{"compound": "nickel disilicide", "space_group": "Fm3̄m", "system": "Sn in solid solution, element-rich limits at μi = μi(pure element) or where a vacancy formation energy reaches zero, other compounds neglected", "method": "r2SCAN meta-GGA", "remark": "this method missed its lab check; this route is in doubt", "equilibrium activation energy of diffusion by Si vacancies, from its most stable site (Ni-rich) [eV]": 1.00, "equilibrium activation energy of diffusion by Si vacancies, from its most stable site (Si-rich) [eV]": 1.17}
{"compound": "thermal ALD of Cu on Cu(111) from Cu(hfac)2, then HI, then H2", "system": "doses: 10 Pa for 2 s then 100 Pa for 10 s then 100 Pa for 10 s, with 5 s purges, hfac: hexafluoroacetylacetonate", "method": "a mean-field microkinetic model on optB88-vdW//rev-vdW-DF2 (worse than guessing on published processes)", "remark": "this model missed its lab check; the precursor already loosens a ligand as it lands; the model has no sink for the precursor's carbon, so any that stays limits growth; the window has gaps", "lowest temperature of the ALD window (scanned from 50 to 400 °C) [°C]": 100}
{"compound": "monoclinic hafnium oxide", "system": "O vacancy next to a Si atom occupying a Hf lattice site, O site, CN = 3 (Hf), d_avg = 2.08 Å, M = 0 μB (q = 0), 1 μB (q = -1)", "method": "HSE06 hybrid DFT", "remark": "one vibration describes it poorly; from an extrapolated curve; such values missed their lab check", "Huang Rhys factor (charge -1, from the geometry of charge 0)": 54}
{"compound": "O vacancy near the nitrided SiO₂/4H-SiC interface (polar faces)", "system": "0.6 Å into the amorphous SiO2 from interface 2, the C face, (000-1), of 4H-SiC against nitrided SiO2, total charge +1, reaction: among the atoms of Si-H-C, a step that breaks C-H and forms C-Si and O-H", "method": "r2SCAN meta-GGA", "remark": "one path at one site in one model; a more direct path may be much lower; the products have a lower arrangement; not checked against measurements", "reverse barrier [eV]": 1.87}
{"compound": "gas-phase formation of WOCl₂I₂ and HCl from WOCl₃I and HI by protonolysis", "method": "ωB97M-V//ωB97X-D3(BJ)", "remark": "this method missed its lab check on activation energies", "activation enthalpy at 298 K (from separated reactants, singlet path) [kJ/mol]": 53.9}
{"compound": "non-crystalline In-Zn oxide of metal composition In:Zn = 5:1", "system": "O atom (bonded to 3 In; 2.98 Å from the defect) at an O vacancy holding one H (charge +1; as H on metal; the missing O was bonded to 2 In and 2 Zn; nearest metals Zn at 1.9 Å, In at 2.2 Å, In at 2.3 Å, Zn at 2.7 Å and In at 3.8 Å)", "method": "HSE06 on r2SCAN geometries", "remark": "such values missed their lab check; a learned potential made the glass", "quadrupole coupling C_Q of ¹⁷O [MHz]": 5.40}
{"compound": "MoOI adsorbed on the Si-terminated Mo₅Si₃(110) surface", "method": "r2SCAN+rVV10//rev-vdW-DF2", "remark": "the same calculation in rev-vdW-DF2 missed its lab check on binding energies", "harmonic free energy of adsorption at 10 Pa (200 °C) [eV]": -3.88, "harmonic free energy of adsorption at 10 Pa (300 °C) [eV]": -3.57, "harmonic free energy of adsorption at 10 Pa (400 °C) [eV]": -3.27}
{"compound": "α-cristobalite SiO2(101) with 4.9 single silanols per nm²", "system": "band of the Al-O stretch of O bonded to Al and Hf (mixed with the symmetric N-C stretch of CH3 bonded to N; Hf-O stretch of O bonded to Al and Hf; one mode per cell) at the reacting site after the step Al-O-H* + Hf(NMe2)4 → Al-O-Hf(NMe2)3* + HNMe2 (earlier: AlMe3 monomer binds at O-H and loses Me as CH4, then H2O replaces the grafted group's Me with OH, releasing CH4 (twice)), 1.6 nm² cell", "method": "r2SCAN+rVV10", "remark": "not checked against measurements; the product may have lower forms", "infrared intensity (per cell, field normal to the surface) [km/mol]": 76}
{"compound": "solid Bi(C5H9O)3 (C5H9O has SMILES CC(C)=CC[O-])", "system": "molecules joined by long bonds, space group P21/c, 4 formula units per primitive cell", "method": "r2SCAN+rVV10//rev-vdW-DF2", "remark": "the same calculation in rev-vdW-DF2 missed its lab check on differences between like compounds; the crystal's bond lengths may be wrong, to judge by measurements", "static sublimation energy (no vibrations) [kJ/mol]": 193.3, "sublimation enthalpy at 298 K (estimated as the static energy minus 2RT) [kJ/mol]": 188.3}
{"compound": "substitutional Si on an Hf site near the amorphous HfO₂/amorphous In₃GaZn₂O₈ interface", "system": "2.5 Å deep in the a-HfO₂ layer measured from interface 1, bonded to 8 O", "method": "HSE06 hybrid DFT", "remark": "one site in one model; a metastable level; the glass itself may hold the carrier; involves a charge at which the stack's own anions bond to each other; not converged with the cell's size; this method missed its lab check; includes rebonding", "vertical level above valence band of amorphous In3GaZn2O8 (charge +3 to +2) [eV]": 1.96, "relaxation energy after the vertical transition (charge +3 to +2) [eV]": 1.79, "mass-weighted displacement ΔQ between the charge states (+3/+2) [amu^½ Å]": 16.2}
{"compound": "dissociation of adsorbed AlO into adsorbed Al and adsorbed O on Al/Ru-terminated RuAl(110)", "method": "rev-vdW-DF2", "remark": "this method puts whole depositions too far uphill", "reaction energy (each species adsorbed separately) [eV]": -0.08}
{"compound": "cubic boron arsenide", "space_group": "F4̄3m", "system": "interstitial Mo atom, charge state q = 0", "method": "PBEsol (partly with r2SCAN force constants) + T-matrix and Boltzmann transport", "remark": "the same calculation in r2SCAN missed its lab check; from a small supercell, whose images affect the defect strongly; the force constants are rough", "threshold defect concentration (lowering the lattice thermal conductivity at 300 K by 10%) [cm⁻³]": 2.5e+17, "threshold defect concentration (lowering the lattice thermal conductivity at 300 K by 50%) [cm⁻³]": 2.6e+18}
{"compound": "rutile GeO2", "space_group": "P42/mnm", "system": "interstitial Ag", "method": "DD-RSH-CAM", "distance from the Ag atom to its nearest neighbour, O (charge +3) [Å]": 1.85, "distance from the Ag atom to its nearest neighbour, O (charge +2) [Å]": 1.95, "distance from the Ag atom to its nearest neighbour, O (charge +1) [Å]": 2.10}
{"compound": "a Ge dangling bond (backed by two Si and one Ge) near the interface of SiO2 on relaxed Si0.5Ge0.5(001)", "system": "0.5 Å into the Si0.5Ge0.5 from interface 2, total charge 0, reaction: Ge-H + H2O → Ge-OH + H2", "method": "RPBE", "remark": "one path at one site in one model; not checked against measurements", "energy of the initial state relative to the neutral passivated site alone and H2O in the gas [eV]": 0.30, "energy of the transition state relative to the neutral passivated site alone and H2O in the gas [eV]": 2.39}
{"compound": "bilayer of GaSe-type Ga2SeTe (Se-Ga-Ga-Te from the bottom) on ZrSe2 in AbC AccA stacking", "system": "stacking notation starts at the bottom, capitals mark anions, common in-plane lattice imposed on the layers", "method": "optB86b-vdW", "remark": "not checked against measurements; rough, as the gap is nearly or fully closed", "electrostatic potential step (vacuum above minus below) [mV]": 408.1, "interlayer shear mode of rigid layers [cm-1]": 14.3, "interlayer breathing mode of rigid layers [cm-1]": 28.4}
{"compound": "amorphous Ga-Zn oxide (Ga:Zn = 1:1)", "system": "Ga atom (bonded to 4 O; 1.98 Å from the defect) at an O vacancy (charge +2; the missing O was bonded to 2 Ga and 1 Zn; nearest metals Ga at 1.7 Å, Ga at 2.0 Å, Zn at 2.3 Å, Ga at 2.6 Å and Ga at 2.7 Å)", "method": "LAK on r2SCAN geometries", "remark": "such values missed their lab check; a learned potential made the glass", "quadrupole coupling C_Q of ⁷¹Ga [MHz]": 26.3}
{"compound": "antipolar orthorhombic (Pbca) ZrO2 with Sn on 6.25% of the cation sites", "system": "clamped to the polar phase's (111) plane at +2% biaxial strain, in its own lowest orientation, one quasi-random Zr30Sn2O64 cell", "method": "DFT-LDA", "remark": "not checked against measurements", "energy relative to the polar Pca21 film [meV per formula unit]": 1.9}
{"compound": "a shorted capacitor of tetragonal (P4mm) PbZr0.5Ti0.5O3 (001) between Al(001) electrodes", "system": "16 cation planes thick, ending in (Zr,Ti)O2 below and PbO above, ordered alloy, fcc Al strained to fit the film, abrupt single-domain model, polarized away from the top interface, at the interface that the polarization points toward", "method": "r2SCAN+rVV10", "remark": "not checked against measurements", "distance from the film's outermost cations to the electrode's first plane [Å]": 2.48, "buckling of the electrode's first plane [Å]": 0.02, "Bader charge of the nearer half of the electrode [e/nm²]": -1.10, "mean Bader charge of the film's outermost O [e]": -1.29, "greatest height of the film's O beyond its outermost cations [Å]": -0.40}
{"compound": "Sn_i in amorphous Ta₂N", "system": "largest-void insertion with ionic relaxation, mean of the per-site values", "method": "PBEsol on r2SCAN geometries", "remark": "not checked against measurements; a learned potential made the glass; an estimate, as the glass settled further at some sites", "solution energy (against bulk Sn) [eV]": 0.96}
{"compound": "theta-alumina", "system": "Mg atom occupying an Al lattice site next to a F atom occupying an O lattice site, most stable geometry for each charge state", "method": "HSE06 hybrid DFT", "remark": "the supercell may bias an open shell's anisotropy; not checked against measurements", "lowest principal value of the elastic dipole (positive if it expands the crystal) (charge +1, Fermi level at the valence band top) [eV]": 4.9, "middle principal value of the elastic dipole (positive if it expands the crystal) (charge +1, Fermi level at the valence band top) [eV]": 10.8, "highest principal value of the elastic dipole (positive if it expands the crystal) (charge +1, Fermi level at the valence band top) [eV]": 11.2}
{"compound": "the reaction Cu(P(CH3)3)(Cp)* → Cu(Cp)* + P(CH3)3* on Al/Cu-terminated η2-CuAl(001) (axes b < c < a)", "method": "RPBE//rev-vdW-DF2", "activation barrier from the adsorbed reactant [eV]": 0.21, "energy of the transition state relative to the gas-phase reactant [eV]": -0.16}
{"compound": "perovskite cell of 8 KTaO₃ units with 4 of its tantalum atoms replaced by niobium", "system": "one SQS, stress-free, space group Cc, pseudocubic axes a ≤ b ≤ c, single domain at 0 K and fixed strain", "method": "r2SCAN+rVV10 with PBEsol's Born charges and ε∞", "remark": "this method missed its lab check; seems to include a switch that may be irreversible; the cell is polar, so this may be a frozen ferroelectric's response; the soft mode is very sensitive to the pseudopotentials", "permittivity between fields of ±1 MV/cm (along a)": 229, "polarization induced by 1 MV/cm (along a, in the stiffer sense) [μC/cm²]": 6.28, "energy density stored at 1 MV/cm (along a, in the stiffer sense) [J/cm³]": 2.78, "polarization induced by 1 MV/cm (along a, in the softer sense) [μC/cm²]": 34.07, "energy density stored at 1 MV/cm (along a, in the softer sense) [J/cm³]": 3.03}
{"compound": "alpha-germanium", "system": "substitutional Si next to substitutional Bi, at the measured lattice, charge +1, C3v symmetry, local vibrational mode: the 2nd highest of 2, mainly a stretch of Bi-Si", "method": "HSE06 hybrid DFT", "harmonic wavenumber (64-site cell, one k-point) [cm-1]": 338}
{"compound": "magnesium oxide", "space_group": "Fm3̄m", "system": "interstitial H atom next to a Sc atom occupying a Mg lattice site, charge +1, spin 1/2, about C3v symmetry, nucleus: Sc with 1 H at 1.93 Å and 6 O at 2.11 to 2.13 Å, part of the defect, 1.93 Å from the atom with the most spin", "method": "PBEsol on HSE06 geometries", "remark": "transition-metal guests' couplings missed their lab check; this charge is never the stable one", "isotropic ⁴⁵Sc hyperfine coupling a [MHz]": -10.5, "axial ⁴⁵Sc hyperfine coupling b (A∥ = a + 2b) [MHz]": 8.29}
{"compound": "one O2 molecule on free-standing graphene with a six-atom hole (one ring) whose 6 rim atoms each carry one H", "system": "at the transition state for passing through", "method": "r2SCAN+rVV10", "remark": "within the noise", "imaginary wavenumber along the path with the sheet held still [cm-1]": 48}
{"compound": "a parallel bilayer of GaSe-type AlSe on ZrS2 in AbC BccB stacking", "system": "sites lettered from the bottom, anions in capitals, strained to a common lattice", "method": "optB86b-vdW", "remark": "not checked against measurements", "valence band maximum relative to the vacuum above [eV]": -6.017, "conduction band minimum relative to the vacuum above [eV]": -5.315}
{"compound": "Ta₂AlC", "space_group": "P6₃/mmc", "system": "Si diffusing by the vacancy mechanism, substitutional on the Al site, paired with V_Al", "method": "optB86b-vdW on r2SCAN geometries", "remark": "the same calculation in r2SCAN missed its lab check; diffusion in real samples may be far faster", "activation energy of diffusion with equilibrium vacancies (against bulk Al) [eV]": 3.44}
{"compound": "diamond cubic Si", "space_group": "Fd-3m", "system": "S on Si's site next to interstitial Ni, charge +1, spin 1/2, about C1 symmetry, nucleus: Ni with 1 S at 2.22 Å and 5 Si at 2.28 to 2.57 Å, part of the defect and with the most spin", "method": "PBEsol on HSE06 geometries", "remark": "transition-metal guests' couplings missed their lab check; the orbital term is left out, and may be large", "axial ⁶¹Ni hyperfine coupling b (A∥ = a + 2b) [MHz]": 9.33}
{"compound": "a CuInP2S6-type monolayer of CuAlP2S6", "system": "uniform polarization reversal at fixed lattice, at the transition state", "method": "r2SCAN+rVV10", "remark": "not checked against measurements", "shortest Cu-S distance (Cu with 6 neighbors) [Å]": 2.42, "longest Cu-S distance (Cu with 6 neighbors) [Å]": 2.77, "shortest Al-S distance (Al with 6 neighbors) [Å]": 2.45, "longest Al-S distance (Al with 6 neighbors) [Å]": 2.47}
{"compound": "the gas-phase dissociative ionization e⁻ + Si(OMe)3(dmae) → Si(OMe)3⁺ + dmae + 2 e⁻", "system": "dmae: 2-dimethylaminoethoxo", "method": "PBE0-D3(BJ)//ωB97X-D3(BJ)", "remark": "not checked against measurements", "thermochemical threshold energy at 0 K [eV]": 11.13}
{"compound": "HCOOH* → HCO* + OH* on Mo(110) precovered with 6.2 O atoms/nm²", "system": "1.12 nm² surface supercell", "method": "RPBE//rev-vdW-DF2", "remark": "the layer rearranges into a higher form than its reference, and a lower one may exist", "activation barrier from the adsorbed reactant [eV]": 0.31, "reverse activation barrier from the separately adsorbed products [eV]": 1.47, "energy of the transition state less that on the clean surface, both relative to the gas [eV]": 0.59}
{"compound": "OH-terminated m-ZrO₂(001) (7.5 bridging OH nm⁻²)", "system": "surface Zr atom (bonded to 6 O, and to N of the adsorbate; 1.0 Å below the adsorbate-free surface's top heavy atom) beside the adsorbed product of the step O-H* + O-Hf(C5H5)(NMe2)2* → (O)2Hf(C5H5)(NMe2)* + HNMe2 (earlier: HfCp(NMe2)3 binds at O-H and loses NMe2 as HNMe2), adsorbed at a surface density of 0.93 × 10¹⁴ per cm²", "method": "r2SCAN on r2SCAN+rVV10 geometries", "remark": "the product may have lower forms", "Bader charge of Zr (ground state) [e]": 2.64, "Bader charge of Zr (with the core hole, counting its charge) [e]": 2.66}